DFT results

AgAuSe (space group Cmcm); r2SCAN; elastic stiffness constant C44 8.5 GPa; elastic stiffness constant C55 13.1 GPa; elastic stiffness constant C66 7.2 GPa